Computed values

formula & symmetry & case & functional & remark & result \\
\hline
In$_{5}$Sr & No. 191 & - & PET-OMAD-S (machine-learned potential) & - & E$_{form}$ -0.3 eV/atom \\
CuNi$_{2}$ & No. 15 & (110) surface, film thickness 10.7 Å & HSE06 hybrid DFT & doubtful: it includes the strain energy of another functional's geometry & surface formation energy 1.5 J/m² \\
VMoNbS6 & - & neutral S vacancy (next to 2 Mo and 1 V) in a sheet, 27-atom cell & r2SCAN meta-GGA & - & distance between the outermost atomic planes 3.200 Å; average outward breathing displacement of the defect's nearest neighbours 0.208 Å; displacement d$_{max}$ of the most displaced host atom 0.545 Å \\
Al4InGa3N8 & Cm & - & r2SCAN meta-GGA & - & cell volume per atom 11 Å³/atom \\